Compound; System; Method; Remark; Energy relative to AbbA BaCbA stacking [meV per unit cell]; Perpendicular distance between facing atomic planes of neighbouring layers [angstrom]
antiparallel bilayer of Bi2Se3 on InSe midway between AbbA BaCbA and AbbA CbAcB stacking; stacking written from the bottom layer up, anion sites capitalized, lattice mismatch fully accommodated by strain; optB86b-vdW; "not checked against measurements; sensitive to the choice of valence shells"; 13.83; 3.043